DFT results

According to PBE, α-gallium sesquioxide (#167) has a harmonic mean of the directional hole effective masses of 1.416 m_e.
According to WC, 15R-carborundum (#160) (+1% uniaxial strain along [0001], other dimensions held) has a harmonic mean of the directional hole effective masses of 0.716 m_e. Experiment gives unstrained SiC (4H, P63mc) a hole mass of 1 m_e (density-of-states).
At the PBEsol level, InAlSb2 (#216) shows a harmonic mean of the directional hole effective masses of 0.090 m_e.
According to r²SCAN, anatase-type zirconium(IV) oxide (remark: doubtful) has a harmonic mean of the directional hole effective masses of 1.206 m_e.